First-principles data

zincite (ZnO), phosphorus on the oxygen site (P(O)), net magnetization 0 μB (q = +3), 1 μB (q = +2), metastable geometry for q = +3 by HSE (remark: the same atoms are lower as another defect; a lower electronic state was found; it has rearranged away from the named sites; one charge is never the lowest (negative U); one vibration describes it poorly; from an extrapolated curve; such values missed their lab check) => HR factor, q = +2, starting at the q = +3 geometry 58